At the LAK on r2SCAN geometries level, an O atom (bonded to 2 In, 1 Ga and 1 Zn at 1.92 to 2.18 Å) in amorphous InGaZnO4 of low density (5.24 g/cm³) (defect-free, quenched sample 7) (remark: such values missed their lab check; a learned potential made the glass) shows an electric quadrupole coupling constant C_Q of the O-17 nucleus of 2.52 MHz.

According to r2SCAN with semicore states, an O atom (bonded to 2 In and 2 Zn at 1.95 to 2.17 Å) in amorphous In-Ga-Zn-O (In:Ga:Zn = 5:1:3) (defect-free, quenched sample 2) (remark: such values missed their lab check; a learned potential made the glass) has an electric quadrupole coupling constant C_Q of the O-17 nucleus of -1.79 MHz.

According to rev-vdW-DF2//r2SCAN+rVV10, the removal of one surface atom as RuO4(g) on initially unpassivated ruthenium (10-10) surface with oxygen adsorbed to an areal density of 6.5 atoms/nm² (0.92 nm² cell) (remark: not checked against measurements; an upper bound; r2SCAN+rVV10's magnetism here may be an artefact) has a minimum removal energy over the sites sampled, any ligands coming from the surface of 8.81 eV.

According to DD-r2SCAN, a complex of a H interstitial defect and a N interstitial defect in m-hafnium oxide (net spin 0 μB at charge 0 and 1 μB at charge -1) (remark: a lower electronic state was found; one charge is never the lowest (negative U); the host also self-traps holes; such values missed their lab check) has a 0 K emission peak width (FWHM) for capture of a VBM hole by the -1 charge state of 0.62 eV.

At the r²SCAN level, an In atom (bonded to 5 O; 3.69 Å from the defect) at an O vacancy holding two H (charge 0; as two H on metals; the missing O was bonded to 1 In and 3 Zn; nearest metals Zn at 2.1 Å, Zn at 2.1 Å, Zn at 2.3 Å, In at 2.3 Å and Zn at 3.2 Å) in indium zinc oxide (amorphous, 1 In per 3 Zn) (remark: such values missed their lab check, which had only other elements; a learned potential made the glass) shows a quadrupole coupling constant C_Q of ¹¹⁵In of 219 MHz and an EFG asymmetry parameter η of 0.84.

According to HSE, a complex of a substitutional C impurity at the O site and a H interstitial defect in alpha-quartz silica (in its lowest form at each charge) (remark: not checked against measurements) has a charge-state transition level (1+/0) referenced to the VBM of 1.56 eV, a dε(+1/0)/dP, referenced to the VBM of 38 meV/GPa and a pressure dependence of the (+1/0) level depth below E<sub>C</sub>, d(E<sub>C</sub> − E<sub>T</sub>)/dP of 67 meV/GPa.

According to HSE06 on r2SCAN geometries, an O atom (bonded to 3 In and 1 Ga; 2.94 Å from the defect) at an O vacancy (charge 0; the missing O was bonded to 3 In and 1 Zn; nearest metals In at 1.7 Å, In at 2.1 Å, Zn at 2.3 Å, In at 2.4 Å and Zn at 3.3 Å) in amorphous In-Ga-Zn-O (In:Ga:Zn = 4:1:1) (remark: such values missed their lab check; a learned potential made the glass; it may ionize in a larger cell) has an electric quadrupole coupling constant C_Q of the O-17 nucleus of -2.87 MHz.

At the r2SCAN+rVV10 level, AlMe2Cl adsorbed on Si(111), with one OH on each top Si atom (coverage 0.87 per nm², intact) (remark: an idealized termination; some Bader basins are ill defined) shows a Bader net charge on the adsorbed molecule or its fragments of 0.08 e.

At the RPBE//rev-vdW-DF2 level, MoBr2 adsorbed on Si-terminated Mo5Si3(110) (remark: the same calculation in rev-vdW-DF2 missed its lab check) shows a formation energy with Mo(s), HBr(g) and H<sub>2</sub>(g) as reference states of -2.04 eV.

At the r2SCAN+rVV10 level, a slab model of the orthorhombic Pca21 ZrO<sub>2</sub> (101) surface (free-standing, 8 cation layers) (polar axis c, at +1.5% biaxial strain, bare) (remark: this method missed its lab check; it may have no barrier to the lower form; only metastable) shows a bulk-referenced out-of-plane strain between cation planes 7 and 8 (labeled from the face with positive bound polarization charge) of -18.6 %.

According to r2SCAN+rVV10, the reaction Hf(CH3)* + F* + CH4(g) → Hf(CH3)2* + HF(g) at a top Hf atom (originally bonded to 6 F) on HfF<sub>4</sub> (100) (1.52 nm² cell) (remark: not checked against measurements) has a reaction energy of ligand uptake of 2.63 eV.

According to HSE06 on r2SCAN geometries, an O atom (bonded to 2 In and 2 Zn; to 1 In and 3 Zn without the defect; 2.70 Å from the defect) at an O vacancy (charge +2; the missing O was bonded to 2 In, 1 Ga and 1 Zn; nearest metals In at 1.9 Å, Zn at 2.0 Å, Ga at 2.4 Å, In at 2.6 Å and Zn at 3.2 Å) in amorphous In-Ga-Zn oxide (In:Ga:Zn = 1:1:4) (remark: such values missed their lab check; a learned potential made the glass; the sign means little, as η is near 1) has an electric quadrupole coupling constant C_Q of the O-17 nucleus of -2.69 MHz.

According to LAK on r2SCAN geometries, an O atom (of a hydroxyl; neighbours Zn at 2.02 Å (which has 4 O), In at 2.29 Å (6 O), Zn at 2.32 Å (5 O); H at 0.970 Å; 0.97 Å from the defect) at interstitial H (charge +1; as a hydroxyl; nearest metals Zn at 2.3 Å, Zn at 2.6 Å, Zn at 2.7 Å, In at 2.8 Å and In at 2.8 Å) in amorphous In-Ga-Zn-O (In:Ga:Zn = 4:2:3) (remark: such values missed their lab check; a learned potential made the glass) has an electric quadrupole coupling constant C_Q of the O-17 nucleus of -6.68 MHz and an EFG asymmetry parameter η of 0.66.

At the HSE level, V_N near the SiO<sub>2</sub>/Si<sub>3</sub>N<sub>4</sub> interface (6.2 Å into the amorphous Si3N4 from interface 2, at a site bonded to 3 Si) (remark: one site in one model; a nearby site is lower; a lower state of another sort isn't counted; this method missed its lab check) shows an effective U for charge state +1 of 1.23 eV and an effective U for charge state 0 of 0.97 eV.

According to harmonic transition-state theory on rev-vdW-DF2, the step CH<sub>3</sub>OH* + F* → CH<sub>3</sub>O* + HF* on Mo(110) with a preadsorbed F coverage of 10.7 nm⁻² (1.12 nm² cell) (remark: this method missed its lab check on clean surfaces' barriers; the layer rearranges into a lower form than its reference; the layer rearranges into a higher form than its reference, and a lower one may exist; the layer has a lower arrangement that the search missed) has a log10 of the forward rate constant in s⁻¹ at 200 °C, per site at unit coverages of 10.6, a log10 of the forward rate constant in s⁻¹ at 300 °C, per site at unit coverages of 11.1 and a log10 of the forward rate constant in s⁻¹ at 400 °C, per site at unit coverages of 11.5.

According to RPBE on rescaled r2SCAN geometries, a self-supporting film (orientation (0001), thickness 0.8 nm) of molybdenum phosphide (MoP) [P-6m2, hexagonal] (5 atomic layers, both faces Mo-terminated, with 5.5 N atoms/nm² adsorbed in an ordered layer on the top face) has a N(E<sub>F</sub>) per atom of the conductor of 0.769 states/(eV atom).